- GdSi [Pnma, orthorhombic]: PET-OMat (a learned potential that was trained on PBE), at its own relaxed structure and not DFT's enthalpy of formation -0.79 eV atom⁻¹
- Ni3B [Pnma]: DFT-PBE enthalpy of formation -0.26 eV atom⁻¹ [experimental value: formation enthalpy -0.23 eV/atom (orthorhombic, 298 K)]
- rock-salt AgCl [Fm-3m]: optB88-vdW enthalpy of formation -0.60 eV atom⁻¹ [experimental value: formation enthalpy -127.07 kJ/mol (298.15 K)]
- Tl2BiP2S7 [C2/c, monoclinic]: revPBE+D3 (remark: D3 may have made this false; it relaxed far from the starting structure) enthalpy of formation -0.47 eV atom⁻¹
- Cs2Ag2TiS4 [P42/mcm]: vdW-DF-cx enthalpy of formation -1.07 eV atom⁻¹
- Pb2O3 [P21/c, monoclinic]: optB88-vdW enthalpy of formation -1.13 eV atom⁻¹ [experimental value: formation enthalpy -491.7 kJ/mol, or -1.019 eV/atom (298 K)]
- CaZnOS [P63mc]: DFT (LDA) enthalpy of formation -2.07 eV atom⁻¹
- PtHg [P4/mmm]: B3LYP enthalpy of formation 0.08 eV atom⁻¹
- tetragonal BaC2 [I4/mmm, tetragonal]: PET-OMATPES (a learned potential that was trained on r²SCAN), at its own relaxed structure and not DFT's enthalpy of formation -0.14 eV atom⁻¹ [experimental value: formation enthalpy -18 kcal/mol, or -0.26 eV/atom (298 K)]
- Ca(OH)2 [P-3m1]: optB86b-vdW enthalpy of formation -1.98 eV atom⁻¹ [experimental value: formation enthalpy -987 kJ/mol (298 K)]
- beta-CdTeO3: vdW-DF-cx enthalpy of formation -1.17 eV atom⁻¹ [experimental value: CdTeO3 (phase not stated): formation enthalpy -645.6 kJ/mol (crystalline)]
- Mn2ZnAs2 [P-3m1, trigonal]: MS2 enthalpy of formation -0.13 eV atom⁻¹